DFT results

* the second intermediate in the aqueous cleavage of the Si-O bond of SiF3-OAl(OH)3⁻ (a cluster model of a silicate of Al) by water, 3 further explicit waters, in pure water, associative path; at this point: adduct: B3LYP-D4/C-PCM interatomic distance r(Si-O) for the bond to the departing group 1.619 angstrom
* the intermediate in the aqueous cleavage of the Si-O bond of Si(OH)2F-OSi(OH)3 (a cluster model of SiO2) by HF2⁻, 1 further explicit water, etchant at 1 mol/L, associative path; at this point: adduct: B3LYP-D4/C-PCM interatomic distance r(Si-O) for the bond to the departing group 1.665 angstrom
* first intermediate in the aqueous cleavage of the Si-O bond of Si(CH2CH2CF3)(OH)2-OSiH3 (a cluster model of a low-k film or a silane's monolayer) by water (helped by H3PO4), 3 further explicit waters, etchant at 1 mol/L, associative path; at this point: adduct: B3LYP-D4/C-PCM interatomic distance r(Si-O) for the bond to the departing group 1.765 angstrom
* second transition state for hydrolysis of the Si–O bond in the SiO<sub>2</sub> cluster model SiF<sub>3</sub>-OSi(OH)<sub>3</sub> in water, 4 further explicit waters, in pure water, associative path; at this point: H transfer: B3LYP-D4/C-PCM interatomic distance r(Si-O) for the bond to the departing group 1.645 angstrom, imag. freq. (abs. value) 290 cm-1
* first transition state in the aqueous cleavage of the Si-O bond of Si(CH3)(OH)2-OSiH3 (a cluster model of a low-k organosilicate) by water, 6 further explicit waters, in pure water, associative path; at this point: Si-O forms and 2 H transfers: B3LYP-D4/C-PCM interatomic distance r(Si-O) for the bond to the departing group 1.830 angstrom, imag. freq. (abs. value) 688 cm-1, length of the forming Si–O bond 1.810 angstrom, angle between the incoming and leaving groups at the reaction center 171 degrees
* intermediate in the aqueous cleavage of the Si-O bond of Si(OH)2F-OH by OH⁻, 3 further explicit waters, etchant at 1 mol/L, associative path; at this point: adduct: B3LYP-D4/C-PCM interatomic distance r(Si-O) for the bond to the departing group 1.737 angstrom
* intermediate in the aqueous cleavage of the Si-O bond of Si(OSiH3)(CH3)2-OSiH3 (a cluster model of a low-k organosilicate) by F⁻, 3 further explicit waters, etchant at 1 mol/L, associative path; at this point: adduct: B3LYP-D4/C-PCM interatomic distance r(Si-O) for the bond to the departing group 1.773 angstrom, Si–F bond distance (new bond) 1.930 angstrom, new bond–leaving group bond angle 174 degrees
* the second transition state in the aqueous cleavage of the Si-O bond of Si(OH)2F-OH by F⁻ with NH4⁺, 3 further explicit waters, etchant at 1 mol/L, its parts already together, associative path; at this point: 2 H transfers: B3LYP-D4/C-PCM interatomic distance r(Si-O) for the bond to the departing group 1.716 angstrom, imag. freq. (abs. value) 699 cm-1
* second transition state in the aqueous cleavage of the Si-O bond of Si(OH)3-OB(OH)2 (a cluster model of borosilicate glass) by HF2⁻ with NH4⁺, 3 further explicit waters, etchant at 1 mol/L, its parts already together, associative path; at this point: 2 H transfers: B3LYP-D4/C-PCM interatomic distance r(Si-O) for the bond to the departing group 1.859 angstrom, imag. freq. (abs. value) 625 cm-1
* the third transition state in the aqueous cleavage of the Si-O bond of SiF3-OSiH3 (a cluster model of SiO2) by H2O2 (keeping its O-O bond), 3 further explicit waters, etchant at 1 mol/L, associative path; at this point: Si-O forms and H transfer: B3LYP-D4/C-PCM interatomic distance r(Si-O) for the bond to the departing group 1.791 angstrom, imag. freq. (abs. value) 420 cm-1, length of the forming Si–O bond 2.383 angstrom, angle between the incoming and leaving groups at the reaction center 81 degrees
* second transition state for hydrolysis of the Si–O bond in the SiO<sub>2</sub> cluster model Si(OSiH<sub>3</sub>)<sub>2</sub>(OH)-OH in water, 3 further explicit waters, in pure water, associative path; at this point: 2 H transfers: B3LYP-D4/C-PCM interatomic distance r(Si-O) for the bond to the departing group 1.702 angstrom, imag. freq. (abs. value) 645 cm-1
* first intermediate in the aqueous cleavage of the Si-O bond of Si(NH2)(OH)2-OSiH3 (a cluster model of silicon oxynitride) by HF with HCl, 3 further explicit waters, etchant at 1 mol/L, its parts already together, associative path; at this point: adduct: B3LYP-D4/C-PCM interatomic distance r(Si-O) for the bond to the departing group 1.654 angstrom, Si–F bond distance (new bond) 1.709 angstrom, new bond–leaving group bond angle 93 degrees
* gas-phase proton-transfer reaction SiH<sub>3</sub>N(CH<sub>3</sub>)<sub>2</sub> + CH<sub>3</sub>C(O)OH → SiH<sub>3</sub>OC(CH<sub>3</sub>)(O) + HN(CH<sub>3</sub>)<sub>2</sub>: ωB97X-D3(BJ) Si-O bond length in the first product (bond formed by the reaction) 1.70 angstrom, MBO(Si–O) for the new bond in the first product 1.04, Hirshfeld charge of Si in the first product 0.39 e, H-N bond length in the second product (bond formed by the reaction) 1.01 angstrom, MBO(H–N) for the new bond in the second product 0.98
* second transition state in the aqueous cleavage of the Si-O bond of SiF3-OSiH3 (a cluster model of SiO2) by acetic acid, 3 further explicit waters, etchant at 1 mol/L, associative path; at this point: Si-O forms: B3LYP-D4/C-PCM interatomic distance r(Si-O) for the bond to the departing group 1.638 angstrom, imag. freq. (abs. value) 43 cm-1, length of the forming Si–O bond 2.952 angstrom, angle between the incoming and leaving groups at the reaction center 176 degrees
* pre-reactive complex for the protonolysis reaction Si(OCH<sub>3</sub>)<sub>2</sub>(OH)<sub>2</sub> + H<sub>2</sub>O → Si(OCH<sub>3</sub>)(OH)<sub>3</sub> + CH<sub>3</sub>OH in the gas phase, spin multiplicity 1: ωB97X-D3(BJ) Si–O distance (bond broken in the reaction) 1.65 angstrom, Si-O Mayer bond order (bond broken by the reaction) 1.09, H–O distance (bond broken in the reaction) 0.98 angstrom, H-O Mayer bond order (bond broken by the reaction) 0.97, Si–O distance (bond formed in the reaction) 3.40 angstrom, silicon-oxygen bond order from Mayer analysis for the bond that the reaction forms 0.04
* intermediate minimum on the reaction profile for Si–O scission by OH⁻ in the water-solvated SiO<sub>2</sub> model cluster Si(OSiH<sub>3</sub>)(OH)<sub>2</sub>-OSiH<sub>3</sub>, 1 further explicit water, etchant at 1 mol/L, associative path; at this point: adduct: B3LYP-D4/C-PCM interatomic distance r(Si-O) for the bond to the departing group 1.784 angstrom